First-principles data

Ti2Ru3Sb2 in R3m was studied in GLLB-SC, where its harmonic mean of the directional hole effective masses equals 0.624 m_e.

Within DFT-r2SCAN, Mg2Ag2AsP in P4mm, no. 99 (3/3 SL) is found to have a volume per atom of 18 Å3/atom.

NbMoSe4 in R3m, no. 160 (1/1 SL) was studied in rev-vdW-DF2, where its volume per atom equals 21 Å3/atom.

Within SevenNet-l3i5 (machine-learned potential), ZrSnS2TeSe in Cc (1 + 1 superlattice) is found to have a volume per atom of 27 Å3/atom.

Within DFT-PBEsol, Ti2Fe3Pt3 in Pmmm (remark: doubtful) is found to have a theoretical VBM–CBM gap of 0.0 eV.

Ta2NiIrP2 in Pmn21 (2 + 2 superlattice) was studied in DFT (LDA), where its near-Fermi-level density of states (DOS, window half-width ≈ 0.4 eV) equals 0.543 states/eV per atom.

Within PBEsol+DMFT, Ti4Cu3Ni3 in Cmmm, no. 65 (1/1 SL) is found to have a largest lasting magnetic moment of any d shell in the paramagnetic regime of 0.221 μB, a maximum instantaneous local moment of a d shell of 1.652 μB and a mass enhancement m*/m of 1.299.

Within DFT (LDA), Ba2MgCu3Sb2P2 in Pm, no. 6 (2/2 SL) (remark: doubtful: it includes the strain energy of another functional's geometry) is found to have a ΔEf of -0.6 eV atom⁻¹.

Within rMS-RPBEl, Gd2MoO2 in I4/mmm, no. 139 is found to have a theoretical VBM–CBM gap of 0.0 eV.

Pt5Ru in Cmmm, no. 65 was studied in GAM, where its near-Fermi-level density of states (DOS, window half-width ≈ 0.4 eV) equals 1.620 states/eV per atom.

Within PET-OMat-S (machine-learned potential), Co2CuPtNi2Si6 in Pc, no. 7 (2/2 SL) is found to have a ΔEf of -0.3 eV atom⁻¹.

A sheet of FeCl2 (two layers, parallel, Cl over Fe) was studied in rev-vdW-DF2, where its theoretical VBM–CBM gap equals 0.0 eV.

Within PBEsol+D3, 3R-silver indium oxide (remark: doubtful: it includes the strain energy of another functional's geometry) is found to have a ΔEf of -1.1 eV atom⁻¹.

Within WC, W3Pb in Pm-3n, no. 223 is found to have a R at 589 nm of 56.77 %, a refractive index at a wavelength of 589 nm of 4.639, an imaginary refractive index (589 nm) of 3.335, a refractive index at a wavelength of 193 nm of 2.173 and an imaginary refractive index (193 nm) of 2.567.

La2NiPtGe4 in Amm2, no. 38 (1/1 SL) was studied in SevenNet-l3i5 (machine-learned potential), where its ΘD (elastic) equals 223.9 K.

Within DFT-HSE06, InNbO4 (indium niobate) in P21212, no. 18 is found to have a ΔEf of -2.2 eV atom⁻¹.

TiBr2I2 in Cmmm was studied in r2SCAN+D3(BJ), where its ΔEf equals -1.3 eV atom⁻¹.

TiIr5 in Cmmm was studied in DFT-r2SCAN, where its volume per atom equals 14 Å3/atom.

Within r2SCAN+D3(BJ), a two-dimensional structure of NbS2H (bilayer, parallel stacking, S over H) is found to have a conduction band minimum below the vacuum level of 4.3 eV.

Within MACE-MPA-0 (machine-learned potential), BaCaAu6Ga2 in P4mm, no. 99 (2/2 SL) (remark: doubtful: it relaxed to a cell whose proportions differ from the given one's by over 8%) is found to have a ΔEf of -0.5 eV atom⁻¹.

Within DFT-PBEsol, Hf3Nb3Si2 in R32 (1 + 1 superlattice) is found to have a near-Fermi-level density of states (DOS, window half-width ≈ 0.4 eV) of 1.134 states/eV per atom.

Within DFT-PBEsol, Ti4CO2N in P4/mmm, no. 123 (1/1 SL) is found to have a ΔEf of -2.0 eV atom⁻¹.

Within rVV10, a two-dimensional structure of Ca2In2S5 is found to have a conduction band minimum below the vacuum level of 5.0 eV.

Y2Co3RuGe4 in P-4m2, no. 115 was studied in PET-OMat-S (machine-learned potential), where its ΔEf equals -0.6 eV atom⁻¹.

Within PET-OMAD-S (machine-learned potential), Hf2AgN in P63/mmc, no. 194 is found to have a ΔEf of -1.0 eV atom⁻¹.

Within RPA@r2SCAN, TiFeIrAl in F-43m, no. 216 is found to have a ΔEf of -0.8 eV atom⁻¹.

Within WC, AgCuAuI2Br2 in C2, no. 5 (1/1 SL) is found to have a volume per atom of 29 Å3/atom.

Cs3Rb3TeSe5 in P31m, no. 157 (1/1 SL) was studied in DFT-HSE06, where its theoretical VBM–CBM gap equals 1.7 eV.

Within r2SCAN+SOC, Ti4MnCr in Cmme (2 + 2 superlattice) is found to have a magnetic moment of 0.3 μB per atom.

La4Se3S3 in Pm, no. 6 (1/1 SL) was studied in DFT-HSE06, where its theoretical VBM–CBM gap equals 1.5 eV.

Within PET-OMat-S (machine-learned potential), NaCdInS3 in Cm, no. 8 is found to have a ΔEf of -0.8 eV atom⁻¹.

BaSrO2 in P-3m1 (2 + 2 superlattice) was studied in DFT-HSE06, where its G_Hill equals 37.01 GPa, its VRH Young's modulus equals 96.31 GPa, its ν (Hill average) equals 0.301, its longitudinal sound velocity vl (polycrystalline) equals 4.763 km s⁻¹, its transverse elastic wave velocity in the polycrystal equals 2.541 km s⁻¹ and its ΘD (elastic) equals 318.9 K.